Computed values

Crystal & Symmetry & System & Method & Remark & ⁹¹Zr isotropic hyperfine coupling constant [MHz] \\
\hline
HZO (HfZrO$_{4}$) & Pc & pair made of silicon incorporated on the hafnium sublattice and silicon incorporated on the hafnium sublattice, polar orthorhombic phase, Hf and Zr in alternate (001) planes, charge +1, spin 1/2, about C1 symmetry, nucleus: Zr with 7 O at 2.04 to 2.33 Å, 2.33 Å from the atom with the most spin & r2SCAN on HSE06 geometries & a lower, rearranged state exists; the isotropic part is numerically unsure by about 3 MHz; the isotropic part lacks core polarization; in a test radical the isotropic part was over 25% off the all-electron value & 6.50 \\
monoclinic zirconium oxide & P2$_{1}$/c & pair made of chlorine incorporated on the oxygen sublattice and strontium incorporated on the zirconium sublattice, charge -2, spin 1/2, on the O site with 3 Zr at a mean 2.09 Å, about C1 symmetry, nucleus: Zr with 6 O at 2.03 to 2.30 Å and 1 Cl at 2.49 Å, with the most spin & HSE06 & hardly checked against measurements for such a metal; much of the isotropic part may be the PAW potential's error; the isotropic part is numerically unsure by about 3 MHz; the orbital term is left out, and may be large; the isotropic part lacks core polarization & 56.3 \\